DFT results

## Bi1 Cd1 Cl6 K1 in P312
HSE06 results
enthalpy of formation: -1.4 eV/atom

## ordered Li3PTe1.5Se2.5 in P1
PBEsol results
enthalpy of formation: -0.6 eV/atom

## Ca1 Se8 Y6 in Fm-3m
HSE06 results
enthalpy of formation: -2.1 eV/atom

## Br6 Na1 Ta1 in C2/m, 2D sheet, 1 layer
r2SCAN+D3(BJ) results
enthalpy of formation: -1.4 eV/atom